Within r2SCAN+rVV10 shifted to the HSE06 gap, CH3N5 in P212121 is found to have an energy at which direct absorption first reaches 1 per micrometre of 5.00 eV, a calculated absorption onset relative to the band gap of 0.07 eV, an energy at which direct absorption first reaches 10 per micrometre of 5.46 eV, a direct-transition absorption coefficient α(589 nm) of 0.00 per μm and an ideal solar cell efficiency for a 0.5 μm thick absorber with direct absorption only of 0.0 %.
Within r2SCAN+rVV10 shifted to the HSE06 gap, Ag3Br8CdK3 in R-3m is found to have an energy at which direct absorption first reaches 1 per micrometre of 4.78 eV, a calculated absorption onset relative to the band gap of 1.24 eV, an energy at which direct absorption first reaches 10 per micrometre of 5.35 eV, a direct-transition absorption coefficient α(589 nm) of 0.00 per μm and an ideal solar cell efficiency for a 0.5 μm thick absorber with direct absorption only of 0.1 %.
Within r2SCAN shifted to the HSE06 gap, FrRa2Zn2F9 in R3m is found to have an energy at which direct absorption first reaches 1 per micrometre of 7.62 eV, a calculated absorption onset relative to the band gap of 0.65 eV, an energy at which direct absorption first reaches 10 per micrometre of 8.54 eV, a direct-transition absorption coefficient α(589 nm) of 0.00 per μm and an ideal solar cell efficiency for a 0.5 μm thick absorber with direct absorption only of 0.0 %.
Within r2SCAN shifted to the HSE06 gap, F6Rb2Th in P-62m is found to have an energy at which direct absorption first reaches 1 per micrometre of 8.82 eV, a calculated absorption onset relative to the band gap of 0.09 eV, an energy at which direct absorption first reaches 10 per micrometre of 8.99 eV, a direct-transition absorption coefficient α(589 nm) of 0.00 per μm and an ideal solar cell efficiency for a 0.5 μm thick absorber with direct absorption only of 0.0 %.
K3O8RbS2 in P-3m1 was studied in r2SCAN shifted to the HSE06 gap, where its energy at which direct absorption first reaches 1 per micrometre equals 8.05 eV, its calculated absorption onset relative to the band gap equals 1.85 eV, its energy at which direct absorption first reaches 10 per micrometre equals 8.69 eV, its direct-transition absorption coefficient α(589 nm) equals 0.00 per μm and its ideal solar cell efficiency for a 0.5 μm thick absorber with direct absorption only equals 0.0 %.
Within r2SCAN+rVV10 shifted to the HSE06 gap, PbS4SiSr in P2_1/m is found to have an energy at which direct absorption first reaches 1 per micrometre of 3.39 eV, a calculated absorption onset relative to the band gap of 0.33 eV, an energy at which direct absorption first reaches 10 per micrometre of 3.70 eV, a direct-transition absorption coefficient α(589 nm) of 0.00 per μm and an ideal solar cell efficiency for a 0.5 μm thick absorber with direct absorption only of 2.0 %.
Within r2SCAN shifted to the HSE06 gap, Gd2S3-type scandium sesquioxide in Pnma is found to have an energy at which direct absorption first reaches 1 per micrometre of 4.68 eV, a calculated absorption onset relative to the band gap of 0.71 eV, an energy at which direct absorption first reaches 10 per micrometre of 5.24 eV, a direct-transition absorption coefficient α(589 nm) of 0.00 per μm and an ideal solar cell efficiency for a 0.5 μm thick absorber with direct absorption only of 0.0 %.
Within r2SCAN+rVV10 shifted to the HSE06 gap, C14H15N5S2 in P-1 is found to have an energy at which direct absorption first reaches 1 per micrometre of 3.00 eV, a calculated absorption onset relative to the band gap of 0.04 eV, an energy at which direct absorption first reaches 10 per micrometre of 3.04 eV, a direct-transition absorption coefficient α(589 nm) of 0.00 per μm and an ideal solar cell efficiency for a 0.5 μm thick absorber with direct absorption only of 4.0 %.
FH4Li5 in R-3m was studied in r2SCAN shifted to the HSE06 gap, where its energy at which direct absorption first reaches 1 per micrometre equals 4.71 eV, its calculated absorption onset relative to the band gap equals 0.00 eV, its energy at which direct absorption first reaches 10 per micrometre equals 4.76 eV, its direct-transition absorption coefficient α(589 nm) equals 0.00 per μm and its ideal solar cell efficiency for a 0.5 μm thick absorber with direct absorption only equals 0.0 %.
Within r2SCAN+rVV10 shifted to the HSE06 gap, C14H12AgN3O5 in P-1 is found to have an energy at which direct absorption first reaches 1 per micrometre of 3.42 eV, a calculated absorption onset relative to the band gap of 0.07 eV, an energy at which direct absorption first reaches 10 per micrometre of 4.10 eV, a direct-transition absorption coefficient α(589 nm) of 0.00 per μm and an ideal solar cell efficiency for a 0.5 μm thick absorber with direct absorption only of 1.3 %.
Within r2SCAN+rVV10 shifted to the HSE06 gap, C13H8ClNO4 in Cc is found to have an energy at which direct absorption first reaches 1 per micrometre of 3.34 eV, a calculated absorption onset relative to the band gap of 0.03 eV, an energy at which direct absorption first reaches 10 per micrometre of 3.93 eV, a direct-transition absorption coefficient α(589 nm) of 0.00 per μm and an ideal solar cell efficiency for a 0.5 μm thick absorber with direct absorption only of 2.0 %.
Within r2SCAN shifted to the HSE06 gap, CsF3O2W in Imma is found to have an energy at which direct absorption first reaches 1 per micrometre of 5.99 eV, a calculated absorption onset relative to the band gap of 0.21 eV, an energy at which direct absorption first reaches 10 per micrometre of 6.07 eV, a direct-transition absorption coefficient α(589 nm) of 0.00 per μm and an ideal solar cell efficiency for a 0.5 μm thick absorber with direct absorption only of 0.0 %.
H2Si in P2_1/m was studied in r2SCAN+rVV10 shifted to the HSE06 gap, where its energy at which direct absorption first reaches 1 per micrometre equals 4.74 eV, its calculated absorption onset relative to the band gap equals 0.34 eV, its energy at which direct absorption first reaches 10 per micrometre equals 5.41 eV, its direct-transition absorption coefficient α(589 nm) equals 0.00 per μm and its ideal solar cell efficiency for a 0.5 μm thick absorber with direct absorption only equals 0.0 %.
O6ScSr2Ta in C2/m was studied in r2SCAN shifted to the HSE06 gap, where its energy at which direct absorption first reaches 1 per micrometre equals 5.29 eV, its calculated absorption onset relative to the band gap equals 0.28 eV, its energy at which direct absorption first reaches 10 per micrometre equals 5.57 eV, its direct-transition absorption coefficient α(589 nm) equals 0.00 per μm and its ideal solar cell efficiency for a 0.5 μm thick absorber with direct absorption only equals 0.0 %.
Within r2SCAN shifted to the HSE06 gap, H6Li2MnNa in R3 is found to have an energy at which direct absorption first reaches 1 per micrometre of 2.77 eV, a calculated absorption onset relative to the band gap of 0.19 eV, an energy at which direct absorption first reaches 10 per micrometre of 2.85 eV, a direct-transition absorption coefficient α(589 nm) of 0.00 per μm and an ideal solar cell efficiency for a 0.5 μm thick absorber with direct absorption only of 6.3 %.
NiO2Zn in R-3m was studied in r2SCAN+U shifted to the HSE06 gap, where its energy at which direct absorption first reaches 1 per micrometre equals 4.45 eV, its calculated absorption onset relative to the band gap equals 1.13 eV, its energy at which direct absorption first reaches 10 per micrometre equals 4.93 eV, its direct-transition absorption coefficient α(589 nm) equals 0.00 per μm and its ideal solar cell efficiency for a 0.5 μm thick absorber with direct absorption only equals 0.0 %.
Cs3F9Fe2 in P6_3/mmc was studied in r2SCAN+U shifted to the HSE06 gap, where its energy at which direct absorption first reaches 1 per micrometre equals 6.09 eV, its calculated absorption onset relative to the band gap equals 0.78 eV, its energy at which direct absorption first reaches 10 per micrometre equals 6.15 eV, its direct-transition absorption coefficient α(589 nm) equals 0.00 per μm and its ideal solar cell efficiency for a 0.5 μm thick absorber with direct absorption only equals 0.0 %.
brizziite (sodium metaantimonate) was studied in r2SCAN shifted to the HSE06 gap, where its energy at which direct absorption first reaches 1 per micrometre equals 5.10 eV, its calculated absorption onset relative to the band gap equals 0.41 eV, its energy at which direct absorption first reaches 10 per micrometre equals 5.49 eV, its direct-transition absorption coefficient α(589 nm) equals 0.00 per μm and its ideal solar cell efficiency for a 0.5 μm thick absorber with direct absorption only equals 0.0 %.
Bi2F12Ra in P1 was studied in r2SCAN shifted to the HSE06 gap, where its energy at which direct absorption first reaches 1 per micrometre equals 4.87 eV, its calculated absorption onset relative to the band gap equals 0.20 eV, its energy at which direct absorption first reaches 10 per micrometre equals 5.29 eV, its direct-transition absorption coefficient α(589 nm) equals 0.00 per μm and its ideal solar cell efficiency for a 0.5 μm thick absorber with direct absorption only equals 0.0 %.
Cl6KNaPb2 in R3 was studied in r2SCAN shifted to the HSE06 gap+SOC, where its energy at which direct absorption first reaches 1 per micrometre equals 3.21 eV, its calculated absorption onset relative to the band gap equals 0.03 eV, its energy at which direct absorption first reaches 10 per micrometre equals 3.83 eV, its direct-transition absorption coefficient α(589 nm) equals 0.00 per μm and its ideal solar cell efficiency for a 0.5 μm thick absorber with direct absorption only equals 2.6 %.
Within r2SCAN+U shifted to the HSE06 gap, Sr2CrNbO6 in C2/m is found to have an energy at which direct absorption first reaches 1 per micrometre of 4.35 eV, a calculated absorption onset relative to the band gap of 0.95 eV, an energy at which direct absorption first reaches 10 per micrometre of 4.46 eV, a direct-transition absorption coefficient α(589 nm) of 0.00 per μm and an ideal solar cell efficiency for a 0.5 μm thick absorber with direct absorption only of 0.0 %.
YCmV2O8 in I-4m2 was studied in r2SCAN shifted to the HSE06 gap, where its energy at which direct absorption first reaches 1 per micrometre equals 4.36 eV, its calculated absorption onset relative to the band gap equals 0.32 eV, its energy at which direct absorption first reaches 10 per micrometre equals 4.87 eV, its direct-transition absorption coefficient α(589 nm) equals 0.00 per μm and its ideal solar cell efficiency for a 0.5 μm thick absorber with direct absorption only equals 0.0 %.
Within r2SCAN+rVV10 shifted to the HSE06 gap, C26H38N4O8P2 in P-1 is found to have an energy at which direct absorption first reaches 1 per micrometre of 3.82 eV, a calculated absorption onset relative to the band gap of 0.07 eV, an energy at which direct absorption first reaches 10 per micrometre of 3.86 eV, a direct-transition absorption coefficient α(589 nm) of 0.00 per μm and an ideal solar cell efficiency for a 0.5 μm thick absorber with direct absorption only of 0.2 %.
Within r2SCAN+rVV10 shifted to the HSE06 gap, C6H15ClN4O2 in P1 is found to have an energy at which direct absorption first reaches 1 per micrometre of 6.61 eV, a calculated absorption onset relative to the band gap of 0.07 eV, an energy at which direct absorption first reaches 10 per micrometre of 7.01 eV, a direct-transition absorption coefficient α(589 nm) of 0.00 per μm and an ideal solar cell efficiency for a 0.5 μm thick absorber with direct absorption only of 0.0 %.
Within r2SCAN shifted to the HSE06 gap, BaCs2Nb2O7 in C2/m is found to have an energy at which direct absorption first reaches 1 per micrometre of 4.52 eV, a calculated absorption onset relative to the band gap of 1.11 eV, an energy at which direct absorption first reaches 10 per micrometre of 4.81 eV, a direct-transition absorption coefficient α(589 nm) of 0.00 per μm and an ideal solar cell efficiency for a 0.5 μm thick absorber with direct absorption only of 0.0 %.
Within r2SCAN+U shifted to the HSE06 gap, F4MnSn in P-1 is found to have an energy at which direct absorption first reaches 1 per micrometre of 4.72 eV, a calculated absorption onset relative to the band gap of 0.42 eV, an energy at which direct absorption first reaches 10 per micrometre of 5.03 eV, a direct-transition absorption coefficient α(589 nm) of 0.00 per μm and an ideal solar cell efficiency for a 0.5 μm thick absorber with direct absorption only of 0.0 %.
Within r2SCAN shifted to the HSE06 gap, Fr3MoH8 in I-42m is found to have an energy at which direct absorption first reaches 1 per micrometre of 2.88 eV, a calculated absorption onset relative to the band gap of 0.13 eV, an energy at which direct absorption first reaches 10 per micrometre of 4.69 eV, a direct-transition absorption coefficient α(589 nm) of 0.00 per μm and an ideal solar cell efficiency for a 0.5 μm thick absorber with direct absorption only of 2.3 %.
Li2PbPaBr8 in P-1 was studied in r2SCAN+rVV10 shifted to the HSE06 gap, where its energy at which direct absorption first reaches 1 per micrometre equals 4.39 eV, its calculated absorption onset relative to the band gap equals 1.17 eV, its energy at which direct absorption first reaches 10 per micrometre equals 5.86 eV, its direct-transition absorption coefficient α(589 nm) equals 0.00 per μm and its ideal solar cell efficiency for a 0.5 μm thick absorber with direct absorption only equals 0.2 %.
Within r2SCAN shifted to the HSE06 gap+SOC, Ca3Cl8Tl2 in C2/m is found to have an energy at which direct absorption first reaches 1 per micrometre of 5.19 eV, a calculated absorption onset relative to the band gap of 0.01 eV, an energy at which direct absorption first reaches 10 per micrometre of 5.30 eV, a direct-transition absorption coefficient α(589 nm) of 0.00 per μm and an ideal solar cell efficiency for a 0.5 μm thick absorber with direct absorption only of 0.0 %.
Within r2SCAN shifted to the HSE06 gap, samarium(III) metaphosphate (SmP3O9) in C222_1 (remark: 4f levels left out) is found to have an energy at which direct absorption first reaches 1 per micrometre of 7.98 eV, a calculated absorption onset relative to the band gap of 0.45 eV, an energy at which direct absorption first reaches 10 per micrometre of 8.49 eV, a direct-transition absorption coefficient α(589 nm) of 0.00 per μm and an ideal solar cell efficiency for a 0.5 μm thick absorber with direct absorption only of 0.0 %.
Within r2SCAN+rVV10 shifted to the HSE06 gap, C24H22O4 in P-1 is found to have an energy at which direct absorption first reaches 1 per micrometre of 4.07 eV, a calculated absorption onset relative to the band gap of 0.04 eV, an energy at which direct absorption first reaches 10 per micrometre of 4.20 eV, a direct-transition absorption coefficient α(589 nm) of 0.00 per μm and an ideal solar cell efficiency for a 0.5 μm thick absorber with direct absorption only of 0.0 %.
Within r2SCAN+rVV10 shifted to the HSE06 gap, C19H13BrO in P-1 is found to have an energy at which direct absorption first reaches 1 per micrometre of 3.04 eV, a calculated absorption onset relative to the band gap of 0.05 eV, an energy at which direct absorption first reaches 10 per micrometre of 3.10 eV, a direct-transition absorption coefficient α(589 nm) of 0.00 per μm and an ideal solar cell efficiency for a 0.5 μm thick absorber with direct absorption only of 4.1 %.